Simulation summary

We ran DD-r2SCAN on substitutional chromium on the silicon site in β-Si3N4 (M_tot = 2 μ_B at q = 0, M_tot = 3 μ_B at q = -1) (remark: such values missed their lab check) and found that its relaxation energy (charge 0, from the geometry of charge -1) is 0.94 eV, its Huang Rhys factor (charge 0, from the geometry of charge -1) is 13, its effective phonon energy (charge 0, along the 0/-1 configuration coordinate) is 63 meV, its relaxation energy (charge -1, from the geometry of charge 0) is 0.95 eV, its Huang Rhys factor (charge -1, from the geometry of charge 0) is 14 and its effective phonon energy (charge -1, along the 0/-1 configuration coordinate) is 61 meV. We ran ωB97X-D3(BJ) on the gas-phase ligand exchange HfCl4 + SiH2Cl2 → HfHCl3 + SiHCl3 and found that its transition-state entropy at 298 K and 1 bar (relative to the separated reactants, singlet path, step 1 of 2) is -172.5 J/(mol K) and its zero-point contribution to the transition-state enthalpy (relative to the separated reactants, singlet path, step 1 of 2) is 4.2 kJ/mol. We ran RPBE//rev-vdW-DF2 on BH2 on the (111) surface of rhodium precovered with 23.8 boron atoms per nm² (1.01 nm² surface supercell) (remark: the same calculation in rev-vdW-DF2 missed its lab check on clean surfaces; the surface itself rearranges; the layer rearranges into a lower form than its reference; an adsorbed state may be short-lived; the layer has a lower arrangement that the search missed) and found that its formation energy (against BH3(g) and H2(g)) is -1.02 eV and its change in adsorption energy from the clean surface (positive if weaker) is 0.81 eV. When an M-phase (P21/c) HfO2 (110) film with 8 layers of metal ions and vacuum on both sides (surface loading of 1 NH3 for every 38 Å² of each face) is calculated with r2SCAN+rVV10 (remark: not checked against measurements), the mean bond length of NH3 bound to 1 cation (at the surface) is 2.32 Å, the mean Bader charge of NH3 bound to 1 cation (at the surface) is 0.06 e, the mean bond length of O bound to 2 cations (at the surface) is 2.01 Å, the mean Bader charge of O bound to 2 cations (at the surface) is -1.28 e, the mean bond length of O bound to 3 cations (at the surface) is 2.10 Å and the mean Bader charge of O bound to 3 cations (at the surface) is -1.31 e. When Cu(acac)2 adsorbed on α-cristobalite SiO2(101) with 4.9 single silanols per nm² (coverage 0.61 × 10¹⁴ cm⁻², molecular state) is calculated with r2SCAN+rVV10, the deformation energy of the surface is 0.40 eV, the deformation energy of the adsorbate is 0.08 eV, the interaction energy of the deformed adsorbate and surface is -2.09 eV and the nonlocal dispersion term of the adsorption energy is -0.65 eV. We ran r2SCAN on a complex of interstitial oxygen and substitutional silicon on the lanthanum site in hexagonal La2O3 (most stable geometry for each charge state) (remark: the supercell may bias an open shell's anisotropy; not checked against measurements) and found that its slope of the formation energy with tensile biaxial strain in the (001) plane (charge +2, Fermi level at the valence band top) is 271 meV/%, its slope of the formation energy with tensile strain under uniaxial stress along [100] (charge +2, Fermi level at the valence band top, minimum over orientations) is 3 meV/% and its slope of the formation energy with tensile strain under uniaxial stress along [100] (charge +2, Fermi level at the valence band top, maximum over orientations) is 76 meV/%. When an ordered monolayer of the carboxylic acid C3H6O2 (R-COOH → RCOO* + ½ H2, R = ethyl) on clean ruthenium (0001) surface (4.54 × 10¹⁴ molecules/cm², 2 per cell) is calculated with rev-vdW-DF2 (remark: this kind of calculation missed its lab check), the monolayer thickness (from the uncoated surface's top atom to the molecules', not counting H) is 4.5 Å. We ran PBEsol (partly with r2SCAN force constants) + T-matrix and Boltzmann transport on substitutional aluminum on the silicon site in zinc-blende SiC (charge -1, defect conc. 1E20 cm-3, w/o free-carrier scattering) (remark: the same calculation in r2SCAN missed its lab check on dopants that give free carriers) and found that its mean phonon-defect scattering rate from the mass change alone (2 THz) is 0.00012 ns⁻¹, its mean phonon-defect scattering rate from the mass change alone (3 THz) is 0.00065 ns⁻¹, its mean phonon-defect scattering rate from the mass change alone (4 THz) is 0.0023 ns⁻¹, its mean phonon-defect scattering rate from the mass change alone (6 THz) is 0.016 ns⁻¹, its mean phonon-defect scattering rate from the mass change alone (8 THz) is 0.099 ns⁻¹ and its mean phonon-defect scattering rate from the mass change alone (12 THz) is 0.31 ns⁻¹. We ran optB88-vdW//r2SCAN+rVV10 on an inhibitor layer of thiophene (bound by thiophene → C4H3S* + ½ H2) on pristine Cu(111) (1.48 nm² surface unit cell) (remark: r2SCAN+rVV10 missed its lab check on layers' densities and losses; the full layer is unfavourable at 200 °C and 100 Pa) and found that its reaction energy per added molecule (from 4 to 4.7 per nm²) is 0.03 eV and its reaction energy per added molecule (from 4.7 to 5.4 per nm²) is 1.27 eV. We ran HSE06-D3(BJ)//r2SCAN+rVV10 on the reaction Mo(C6H6)2 → Mo(C6H6)* + C6H6 on silicon (100) surface, 2×1 dimer reconstruction, with one hydrogen atom on each dimer atom (1.18 nm² surface unit cell) (remark: not checked against measurements; a structure isn't fully relaxed; other bonds change too) and found that its reaction energy (from the separated reactants to the adsorbed products) is -0.14 eV and its reaction energy (from the separated reactants to the separated products) is 0.33 eV. We ran HSE06 on r2SCAN geometries on an O atom (bonded to 1 In and 2 Zn; 2.23 Å from the defect) at an O vacancy holding one H (charge -1; as H on metal; the missing O was bonded to 1 Ga and 3 Zn; nearest metals Ga at 1.7 Å, Zn at 1.8 Å, Zn at 2.1 Å, Ga at 3.7 Å and In at 3.7 Å) in InGaZnO4 (amorphous, low density, 4.75 g/cm³) (remark: such values missed their lab check; a learned potential made the glass; it may ionize in a larger cell; metals trap two of the electrons, and in HSE06 such forms are almost never as stable as charge +1) and found that its quadrupole coupling C_Q of ¹⁷O is -3.12 MHz. We ran r2SCAN on wz-Al0.67Sc0.33N with a cation-site In concentration of 4.17% (cell relaxed to zero stress, single Al30Sc16In2N48 SQS, all units switched together via the layered hexagonal phase) (remark: not checked against measurements) and found that its switching barrier is 104.0 meV per formula unit, its energy of the reversed state relative to the start, with the dopants left in place is 2.7 meV per formula unit and its spontaneous polarization (half the charge switched along c) is 111.0 μC/cm². We ran binary-encounter-Bethe (BEB) theory on Hartree-Fock orbitals with an ωB97M-V threshold on gaseous GaMe2(CH2Ph) (name: (benzyl)dimethylgallium) (remark: not checked against measurements) and found that its total electron-impact ionization cross section at 10 eV is 0.610 Å², its total electron-impact ionization cross section at 12 eV is 1.70 Å², its total electron-impact ionization cross section at 15 eV is 3.81 Å², its total electron-impact ionization cross section at 20 eV is 9.00 Å², its total electron-impact ionization cross section at 30 eV is 16.5 Å² and its total electron-impact ionization cross section at 50 eV is 22.7 Å². When the gas-phase dissociative ionization e⁻ + Ge(O)Me2 → Ge(O)Me + CH3⁺ + 2 e⁻ is calculated with r2SCAN-D4//ωB97X-D3(BJ) (remark: not checked against measurements), the thermochemical threshold energy at 0 K is 12.73 eV. We ran PBE0-D3(BJ)//ωB97X-D3(BJ) on the gas-phase dissociative electron attachment e⁻ + SnMe3(iPr) → SnMe2(iPr)⁻ + CH3 (remark: not checked against measurements) and found that its thermochemical threshold energy at 0 K is 1.33 eV. We ran r2SCAN on an O atom (bonded to 1 In and 2 Ga; 2.56 Å from the defect) at an O vacancy (charge +2; the missing O was bonded to 4 Ga; nearest metals Ga at 2.2 Å, Ga at 2.2 Å, Ga at 2.5 Å, Ga at 2.7 Å and Ga at 3.5 Å) in amorphous In-Ga oxide (In:Ga = 1:5) (remark: not checked against measurements; a learned potential made the glass; without the cell's charged background, about 0.2 eV higher per unit of positive charge; with the core hole its sign may differ) and found that its initial-state O 1s binding-energy shift (relative to its element's mean in the defect-free film) is 0.26 eV and its initial-state O 1s binding-energy shift (relative to the same atom without the defect) is 0.25 eV. We ran B2GP-PLYP-D3(BJ)//ωB97X-D3(BJ) on gaseous CuCl2 (name: copper dichloride) (remark: not checked against measurements; the double hybrid and the other functionals disagree) and found that its vertical electron affinity is 4.89 eV, its adiabatic electron affinity is 4.92 eV and its anion vertical detachment energy is 5.06 eV. We ran HSE06-D3(BJ)//r2SCAN+rVV10 with a CCSD(T) cluster correction on the etch step (*Ge)3GeH + H2O(g) + NH3(g) → (*Ge)3Ge(OH) + H2(g) + NH3(g) (H2O replacing H, with NH3 as the proton's relay) on Ge(111) with a single hydrogen atom chemisorbed on each first-layer germanium atom (1.25 nm² supercell) (remark: r2SCAN+rVV10 missed its lab check on barriers) and found that its activation barrier (from the adsorbed state) is 1.74 eV, its transition-state energy (relative to the separated reactants) is 1.25 eV and its reverse barrier (from the adsorbed products) is 1.47 eV. When an H atom (of a hydroxyl; nearest O at 0.976 and 2.07 Å; its O has In at 2.14 Å (which has 5 O), In at 2.35 Å (6 O), In at 2.41 Å (6 O)) at interstitial H (charge -1; as a hydroxyl; nearest metals In at 2.4 Å, In at 2.6 Å, Zn at 2.6 Å, In at 2.6 Å and In at 3.3 Å) in amorphous In-Ga-Zn oxide (In:Ga:Zn = 2:1:1) is calculated with LAK on r2SCAN geometries (remark: such values missed their lab check, which had only other elements; a learned potential made the glass; it may ionize in a larger cell; metals trap two of the electrons, and in HSE06 such forms are almost never as stable as charge +1), the quadrupole coupling C_Q of ²H is 0.263 MHz and the field-gradient asymmetry η is 0.01. When a single Ir adatom at a close-packed step of fcc Co(100) is calculated with transition-state theory on r2SCAN+rVV10 with RPBE's prefactor (remark: this method missed its lab check on barriers; the adatom is metastable, as it's lower once it enters or rearranges the surface), the rate per path of hopping on the terrace (25 °C) is 1.6e-06 s⁻¹, the rate per path of hopping on the terrace (100 °C) is 0.0070 s⁻¹, the rate per path of hopping on the terrace (250 °C) is 100 s⁻¹ and the rate per path of hopping on the terrace (400 °C) is 20000 s⁻¹. When a surface Ga atom (bonded to 3 As, and to O of the adsorbate; 0.5 Å below the adsorbate-free surface's top heavy atom; one of 2 alike) beside reacted O3 (split into O2 (on As and Ga) and O (on Ga)) on bare GaAs(110) surface (surface coverage 0.74 nm⁻²) is calculated with r2SCAN ΔSCF on r2SCAN+rVV10 geometries (remark: its lab check passed, but had no case like this; other products may be lower), the core-level Ga 2p3/2 binding-energy shift (relative to the substrate's own line) is 0.19 eV, the initial-state part of the Ga 2p3/2 shift (relative to the substrate's own line) is -0.19 eV and the final-state (screening) part of the Ga 2p3/2 shift (relative to the substrate's own line) is 0.38 eV. When an isolated system of one neutral aluminum atom and one neutral phosphorus atom (classical trajectories on the repulsive branch of the lowest potential curve found, at the stated c.m. energy) is calculated with scalar-relativistic LDA (remark: not checked against measurements), the momentum-transfer cross section (at 100 eV) is 2.68 Å², the momentum-transfer cross section (at 300 eV) is 1.44 Å², the momentum-transfer cross section (at 1000 eV) is 0.669 Å² and the momentum-transfer cross section (at 3000 eV) is 0.265 Å². When the reaction PhEt* + O* → cyclo[C(CHCH3)CHCHCHCHCH]* + OH* on Mo(110) (PhEt: ethylbenzene) is calculated with rev-vdW-DF2 (remark: not checked against measurements), the reaction energy (each species adsorbed separately) is 0.41 eV. When SiMe2Cl2 adsorbed on bare NiAl(110) (coverage 1.08 × 10¹⁴ cm⁻², molecular state) is calculated with r2SCAN+rVV10 (remark: at best metastable, as a reacted form is lower in r2SCAN+rVV10), the net Bader charge on the adsorbate is -0.05 e and the work function change on adsorption is 0.07 eV. When LuAuGe (space group P63mc) (r2SCAN structure) is calculated with r2SCAN, the mean Fermi velocity is 4.45 ×10⁵ m/s. When the reaction Co(acac)3(g) + 3 Al(CH3)2Cl(g) → CoAl(s) + 1/2 AlCl3(g) + 3/2 AlCl(g) + 21/4 C2H4(g) + 6 CO(g) + 9/2 CH4(g) (acac: acetylacetonate) is calculated with ωB97M(2) with measured sublimation enthalpies and rev-vdW-DF2's formation energy of the solid (remark: the same calculation in ωB97M-V missed its lab check), the reaction enthalpy at 298 K is 8.07 eV. We ran scalar-relativistic r2SCAN on an isolated system of one neutral helium atom and one neutral manganese atom (lowest-lying state found, unrestricted orbitals) and found that its net number of unpaired spins (1.3 Å apart) is 5, its net number of unpaired spins (1.4 Å apart) is 5, its net number of unpaired spins (1.5 Å apart) is 5, its net number of unpaired spins (1.6 Å apart) is 5, its net number of unpaired spins (1.8 Å apart) is 5 and its net number of unpaired spins (2 Å apart) is 5. We ran r2SCAN on interstitial H at the metastable form of the coincidence interface of NiAl(110) with N-terminated wurtzite AlN(000-1) (0.93 nm² of interface per solute atom, surface cell ratio 8:11, relative rotation 12.4°, residual AlN strain 3.7% / -2.7%) (remark: this method missed its lab check; an idealized interface, with no sites tried inside the AlN; the clean interface may be only metastable; the conductor would break within itself first; the fracture surfaces are metastable; includes a transfer of charge that parted faces wouldn't have) and found that its Rice-Wang change in the work of separation per solute atom (negative if embrittling) (solute on the AlN fracture surface) is -2.42 eV and its change in the work of separation per area (solute on the AlN fracture surface) is -0.42 J/m². We ran HSE06 on r2SCAN+rVV10 geometries on wurtzite AlN with Be on 8.33% of the cation sites and O on 8.33% of the anion sites (unstressed, one Al44Be4N44O4 SQS, +P to −P along the lowest unconstrained path located, 48 f.u. switched) (remark: not checked against measurements) and found that its switching barrier is 79.7 meV per formula unit. We ran HSE06 on r2SCAN+rVV10 geometries on the (11-20)-oriented 180° domain wall in BN with the wurtzite structure ({11-20} inversion domain boundary, biaxially strained by +4% in the plane normal to [0001]) (remark: not checked against measurements) and found that its wall energy is 774.8 mJ/m² and its barrier for the whole wall to move one step is 963.2 mJ/m². We ran optB88-vdW//rev-vdW-DF2 on H atom transfer from adsorbed CH2NH2 to the Al-terminated RuAl(100) surface, leaving CH2NH* (remark: not checked against measurements) and found that its reaction energy (each species adsorbed separately) is 0.21 eV. When the reaction CHCHC* → CHC* + CH* on Si-terminated tetragonal MoSi2(112) is calculated with r2SCAN+rVV10//rev-vdW-DF2 (remark: the same calculation in rev-vdW-DF2 missed its lab check; a much lower path may exist), the activation barrier from the adsorbed reactant is 2.48 eV.